Simulation summary

When TiW5Si4 (space group P4/mmm) is calculated with r2SCAN, the ρ is 12.40 g cm⁻³, the average nearest-neighbor distance ⟨dNN⟩ is 2.644 Å, the unit-cell parameter a is 3.216 Å, the c is 13.97 Å and the average first-shell bond length around the W site is 2.821 Å.
We ran PBEsol on BeCdGeSO3 (space group P1) and found that its static dielectric constant ε0 is 10.1.
We ran r2SCAN on PtPd2In (space group P4/mmm) and found that its elastic Debye temperature θD is 264.1 K.
When CrRh4 (space group I4/m) is calculated with rev-vdW-DF2, the density of electronic states g(E) within roughly 0.2 eV on either side of the Fermi level is 1.133 states/eV per atom, the spin polarization around the Fermi energy is 17.32 % and the highest spin moment of any atom is 1.902 μ_B.